Calculated properties

Lu₄InGaN₂ (lutetium indium gallium nitride) (P6̄m2)
functional: r2SCAN meta-GGA
density ρ: 10.18 g/cm3
mean distance to the closest neighbouring atom: 2.540 Å
lattice parameter a: 3.413 Å
length of lattice vector c: 14.76 Å
⟨d⟩ from the Lu site to its 3 NNs: 2.360 Å

Cd₂Mg₃Se₅ (cadmium magnesium selenide) (I4̄m2)
functional: r2SCAN meta-GGA
density ρ: 4.214 g/cm3
mean distance to the closest neighbouring atom: 2.599 Å
lattice parameter a: 4.263 Å
length of lattice vector c: 30.03 Å
⟨d⟩ from the Mg site to its 4 NNs: 2.580 Å